First-principles data

Compound	Symmetry	Case	Theory	Heat of solution of Hf [eV]	Heat of solution of Hf at saturation [eV]	Change of volume by one atom of Hf [Å³]
ScTi$_{3}$N$_{4}$	Cmmm	dilute solid solution of hafnium	r²SCAN	-2.82	0.63	4.9
Ta$_{2}$Nb$_{5}$Co$_{6}$	R$\bar{3}$m	dilute solid solution of hafnium	r²SCAN	-0.23	0.37	2.2
V$_{6}$Fe$_{7}$	R$\bar{3}$m	dilute solid solution of hafnium	r²SCAN	-0.73	-0.28	7.2
W$_{8}$Cr	I4/mmm	dilute solid solution of hafnium	r²SCAN	-0.33	0.17	7.6
Ta$_{4}$CN	C2/m	dilute solid solution of hafnium	r²SCAN	-1.06	0.06	2.3
beta-tungsten monoboride	Cmcm	dilute solid solution of hafnium	r²SCAN	-1.65	0.53	3.4
rock-salt zirconium(IV) carbide	Fm$\bar{3}$m	dilute solid solution of hafnium	r²SCAN	-2.15	0.03	-1.2
Ti4CN3	Pm-3m	dilute Hf solute	r²SCAN	-1.98	0.28	5.0
Ta$_{2}$Nb$_{3}$C$_{4}$	C2/m	dilute solid solution of hafnium	r²SCAN	-1.51	-0.02	1.9
TaRu$_{7}$	P$\bar{6}$m2	dilute solid solution of hafnium	r²SCAN	-0.78	0.95	2.2
ScZr$_{5}$N$_{4}$	C2/m	dilute solid solution of hafnium	r²SCAN	-0.47	-0.17	-0.2